DFT results

Within r²SCAN+rVV10, the (112̄0) facet of Br6 Cs1 Mn1 Y1 [P312] (3.5 Å film) is found to have an ionization energy of 6.0 eV.
Within r2SCAN, the (100) facet of Bi1 Lu1 O3 [Pnma] (12.2 Å film) is found to have an ionization energy of 5.7 eV.
Within HSE06+D3, a sheet of ordered ZrSnS₃.₅Se₀.₅ [Pm] (1 layer) is found to have an ionization energy of 7.1 eV.
A sheet of ZrI2 was studied in HISS (remark: doubtful: the step to a band edge, which was taken from another method's bands, may not hold here), where its ionization energy equals 4.5 eV.